Calculated properties

HSE06 on r2SCAN geometries run on a-InGaZnO4 (cooling rate 270 K/ps), O atom (bonded to 2 Ga and 1 Zn; 3.47 Å from the defect) at interstitial H (charge -1; as a hydroxyl; nearest metals Ga at 2.4 Å, In at 2.5 Å, Zn at 2.5 Å, In at 2.8 Å and In at 2.8 Å) (remark: such values missed their lab check; a learned potential made the glass; metals trap two of the electrons, and in HSE06 such forms are almost never as stable as charge +1; includes a lasting rearrangement of the glass) finished: electric quadrupole coupling constant C_Q of the O-17 nucleus = 5.00 MHz